Calculated properties

Ba3Sr3As4P2 (P-62m), holes / HSE06 + SOC / maximum S²σ/τ at 300 K for abs(S) ≥ 100 μV/K: 3.5 ×10¹⁰ W/(m K² s)
cubic lanthanum gallium oxide, free holes / r2SCAN + SOC / peak τ-scaled power factor σS²/τ at 300 K: 120 ×10¹⁰ W/(m K² s) / peak τ-scaled power factor σS²/τ at 600 K: 180 ×10¹⁰ W/(m K² s) / peak τ-scaled power factor σS²/τ at 900 K: 200 ×10¹⁰ W/(m K² s)
MgHfPd2Bi2 (I-42d), free holes / HSE06 + SOC / peak τ-scaled power factor σS²/τ at 300 K: 4.1 ×10¹⁰ W/(m K² s) / peak τ-scaled power factor σS²/τ at 600 K: 12 ×10¹⁰ W/(m K² s) / peak τ-scaled power factor σS²/τ at 900 K: 27 ×10¹⁰ W/(m K² s)
Cd2Sn2AsP3 (C2), electron transport / HSE06 + SOC / maximum S²σ/τ at 900 K for abs(S) ≥ 100 μV/K: 5.3 ×10¹⁰ W/(m K² s)
silicon(IV) selenide (P21/c), electron transport / HSE06 + SOC / peak τ-scaled power factor σS²/τ at 300 K: 8.2 ×10¹⁰ W/(m K² s) / peak τ-scaled power factor σS²/τ at 600 K: 18 ×10¹⁰ W/(m K² s) / peak τ-scaled power factor σS²/τ at 900 K: 27 ×10¹⁰ W/(m K² s)
Ba2Y3Si2O8F5 (Pba2), free holes / HSE06 + SOC (remark: The holes are so heavy that they may hop rather than move in bands, which the calculation assumes) / peak τ-scaled power factor σS²/τ at 300 K: 7.5 ×10¹⁰ W/(m K² s) / peak τ-scaled power factor σS²/τ at 600 K: 7.5 ×10¹⁰ W/(m K² s) / peak τ-scaled power factor σS²/τ at 900 K: 7.8 ×10¹⁰ W/(m K² s)
NaCl-type stannous selenide, electron transport / HSE06 + SOC / peak τ-scaled power factor σS²/τ at 300 K: 25 ×10¹⁰ W/(m K² s) / peak τ-scaled power factor σS²/τ at 600 K: 48 ×10¹⁰ W/(m K² s) / peak τ-scaled power factor σS²/τ at 900 K: 77 ×10¹⁰ W/(m K² s)
RbK2PdF5 (P4/mbm), free holes / r2SCAN + SOC (remark: The holes are so heavy that they may hop rather than move in bands, which the calculation assumes) / peak τ-scaled power factor σS²/τ at 300 K: 1.5 ×10¹⁰ W/(m K² s) / peak τ-scaled power factor σS²/τ at 600 K: 0.94 ×10¹⁰ W/(m K² s) / peak τ-scaled power factor σS²/τ at 900 K: 0.77 ×10¹⁰ W/(m K² s)
Cu2MgSiSe2S2 (Fmm2), electron transport / r2SCAN + SOC / peak τ-scaled power factor σS²/τ at 300 K: 8.8 ×10¹⁰ W/(m K² s) / peak τ-scaled power factor σS²/τ at 600 K: 30 ×10¹⁰ W/(m K² s) / peak τ-scaled power factor σS²/τ at 900 K: 54 ×10¹⁰ W/(m K² s)
ordered Ba0.75Sr0.25S (Cmmm), free holes / HSE06 + SOC / peak τ-scaled power factor σS²/τ at 300 K: 25 ×10¹⁰ W/(m K² s) / peak τ-scaled power factor σS²/τ at 600 K: 62 ×10¹⁰ W/(m K² s) / peak τ-scaled power factor σS²/τ at 900 K: 85 ×10¹⁰ W/(m K² s)
B20 PtAl, free holes / r2SCAN + SOC (remark: The undoped crystal's own electrons and holes change the coefficient by 10 μV/K or more up to 10²¹ per cm³ at 300 K, up to 10²¹ at 600 K and up to 10²¹ at 900 K, and the second set's often at heavier doping and lower temperature too. Those values hang on the overlap, and on giving electrons and holes the same relaxation time. HSE06 gives these bands no gap) / peak τ-scaled power factor σS²/τ at 300 K: 12 ×10¹⁰ W/(m K² s) / peak τ-scaled power factor σS²/τ at 600 K: 33 ×10¹⁰ W/(m K² s) / peak τ-scaled power factor σS²/τ at 900 K: 48 ×10¹⁰ W/(m K² s)
SrZn2As2 (P-3m1), electron transport / HSE06 + SOC / peak τ-scaled power factor σS²/τ at 300 K: 13 ×10¹⁰ W/(m K² s) / peak τ-scaled power factor σS²/τ at 600 K: 42 ×10¹⁰ W/(m K² s) / peak τ-scaled power factor σS²/τ at 900 K: 77 ×10¹⁰ W/(m K² s)
Tc2P3 (C2/m), free holes / HSE06 + SOC / peak τ-scaled power factor σS²/τ at 300 K: 0.068 ×10¹⁰ W/(m K² s) / peak τ-scaled power factor σS²/τ at 600 K: 0.30 ×10¹⁰ W/(m K² s) / peak τ-scaled power factor σS²/τ at 900 K: 0.70 ×10¹⁰ W/(m K² s)
tungstia (P63/mcm), free holes / r2SCAN + SOC / peak τ-scaled power factor σS²/τ at 300 K: 25 ×10¹⁰ W/(m K² s) / peak τ-scaled power factor σS²/τ at 600 K: 48 ×10¹⁰ W/(m K² s) / peak τ-scaled power factor σS²/τ at 900 K: 61 ×10¹⁰ W/(m K² s)
LaAg(CO3)2 (C2/c), free holes / r2SCAN + SOC (remark: The holes are so heavy that they may hop rather than move in bands, which the calculation assumes) / peak τ-scaled power factor σS²/τ at 300 K: 8.5 ×10¹⁰ W/(m K² s) / peak τ-scaled power factor σS²/τ at 600 K: 5.8 ×10¹⁰ W/(m K² s) / peak τ-scaled power factor σS²/τ at 900 K: 4.2 ×10¹⁰ W/(m K² s)
Cu2MoTe4 (I-42m), free holes / r2SCAN + SOC (remark: The undoped crystal's own electrons and holes change the coefficient by 10 μV/K or more up to 10¹⁹ per cm³ at 600 K and up to 10²⁰ at 900 K, and the second set's often at heavier doping and lower temperature too. Those values hang on the gap, and on giving electrons and holes the same relaxation time. r2SCAN usually makes a gap too narrow. HSE06 gives these bands a gap of 0.71 eV) / peak τ-scaled power factor σS²/τ at 300 K: 6.6 ×10¹⁰ W/(m K² s) / peak τ-scaled power factor σS²/τ at 600 K: 20 ×10¹⁰ W/(m K² s) / peak τ-scaled power factor σS²/τ at 900 K: 36 ×10¹⁰ W/(m K² s)